First-principles data

alpha-quartz SiO2 (space group P3_221), potassium at an interstitial site (K_i), in the lowest form on its migration path / r²SCAN (remark: depends on the cell's size; not checked against measurements) / min eig(P_ij), elastic dipole tensor, q = +1, E_F − E_VBM = 0 (positive for expansion) 3.9 eV / intermediate principal double-force moment of the defect (elastic dipole, positive = expansive), charge +1, Fermi level at the top of the valence band 6.4 eV / most positive principal value of the elastic dipole tensor for charge state +1, Fermi level pinned at the VBM (positive for an expansive defect) 11.9 eV
HfSiO4 (space group I41/amd), interstitial H, in its lowest form at each charge / HSE (remark: not checked against measurements) / min eig(P_ij), elastic dipole tensor, q = +1, E_F − E_VBM = 0 (positive for expansion) -0.5 eV / intermediate principal double-force moment of the defect (elastic dipole, positive = expansive), charge +1, Fermi level at the top of the valence band 2.6 eV / most positive principal value of the elastic dipole tensor for charge state +1, Fermi level pinned at the VBM (positive for an expansive defect) 5.9 eV
α-Al2O3 (space group R-3c), Au on Al's site, in its lowest form at each charge / r²SCAN (remark: not checked against measurements) / min eig(P_ij), elastic dipole tensor, q = -2, E_F − E_VBM = 0 (positive for expansion) 10.6 eV / intermediate principal double-force moment of the defect (elastic dipole, positive = expansive), charge -2, Fermi level at the top of the valence band 35.4 eV / most positive principal value of the elastic dipole tensor for charge state -2, Fermi level pinned at the VBM (positive for an expansive defect) 35.4 eV
wurtzite GaN (space group P6_3mc), fluorine at an interstitial site (F_i), in its lowest form at each charge / HSE (remark: not checked against measurements) / min eig(P_ij), elastic dipole tensor, q = -1, E_F − E_VBM = 0 (positive for expansion) 9.4 eV / intermediate principal double-force moment of the defect (elastic dipole, positive = expansive), charge -1, Fermi level at the top of the valence band 9.4 eV / most positive principal value of the elastic dipole tensor for charge state -1, Fermi level pinned at the VBM (positive for an expansive defect) 12.0 eV